DFT results

Compound & Space group & Method & Maximum TSM electromechanical coupling k² [%] & Maximum clamped-film piezoelectric constant e$_{31}$,f [C/m2] & Maximum thin-film energy harvesting figure of merit [GPa] \\
\hline
orthorhombic CaAlO(BO$_3$) & Ccc2 & r²SCAN & 3.4 & 0.60 & 4.8 \\
rhombohedral MgZnSeS & R3m & r²SCAN & 1.4 & 0.19 & 0.5 \\
orthorhombic CaMg$_2$CrN$_4$ & Pmn2$_1$ & r²SCAN & 9.4 & 1.34 & 14.9 \\
triclinic Ti$_3$TeO$_8$ & P1 & r²SCAN & 5.2 & 0.30 & 1.6 \\
tetragonal Nb$_4$Co$_5$As$_5$ & I-4 & r²SCAN & 0.3 & 0.27 & 0.29 \\
CuGa2AsSe2 & Cmc21 & r²SCAN & 1.1 & 0.39 & 1.1 \\
cubic BaSrAuSb & F-43m & r²SCAN+rVV10 and r²SCAN & 0.2 & 0.12 & 0.06 \\
tetragonal CuGa$_4$AlTe$_8$ & P-42m & r²SCAN+rVV10 and r²SCAN & 0.1 & 0.06 & 0.03 \\
orthorhombic SrCaZnBi$_2$ & Cmc2$_1$ & r²SCAN+rVV10 and r²SCAN & 6.6 & 0.77 & 2.6 \\
3R-WSe2 & R3m & r²SCAN+rVV10 and r²SCAN & 1.2 & 0.42 & 1.4 \\
orthorhombic Li$_3$CrO$_4$ (lithium chromate(V)) & P2$_1$2$_1$2$_1$ & r²SCAN+U and HSE06 & 0.2 & 0.09 & 0.1 \\
orthorhombic BaSrGa$_4$O$_8$ & Imm2 & r²SCAN & 7.3 & 0.85 & 6.7 \\